Simulation summary

GaFe₂₂B₆ (Fm-3m) by r²SCAN → net magnetic moment 1.89 μB/atom
GeB₃O₆ (Pa-3) by r²SCAN → net magnetic moment 0.00 μB/atom
AlZnHfGe (Pmmm) by r²SCAN → net magnetic moment 0.00 μB/atom
SnRh₃ (P6₃/mmc) by r²SCAN → net magnetic moment 0.00 μB/atom
La₆N₂H₄As₅ (C2/m) by r²SCAN+D4 → net magnetic moment 0.00 μB/atom
W₂IrGaY₂O₁₂ (P2₁) by r²SCAN → net magnetic moment 0.00 μB/atom
HfNiLi₄O₆ (C2) by r²SCAN → net magnetic moment 0.00 μB/atom
CoTcN2 (P-6m2) by r²SCAN (remark: the magnetic order is undecided) → net magnetic moment 0.00 μB/atom
tungsten trioxide (Pnma) by HSE06+D3 → net magnetic moment 0.00 μB/atom
Fe₂AsSe₃ (P2₁/c) by r²SCAN → net magnetic moment 0.00 μB/atom
Cs5AgI4 (P4/m) by r²SCAN+rVV10 → net magnetic moment 0.00 μB/atom
Ag8ReP7N16 (P-4) by r²SCANh → net magnetic moment 0.00 μB/atom
LaWB4 (Pbam) by r²SCAN → net magnetic moment 0.00 μB/atom
Ni₂Co (P-3m1) by r²SCAN → net magnetic moment 1.10 μB/atom
Ni7Cu4Al (Pmmm) by r²SCAN (remark: the magnetic order is undecided) → net magnetic moment 0.20 μB/atom
TcCuO₄ (P3₁21) by r²SCAN → net magnetic moment 0.00 μB/atom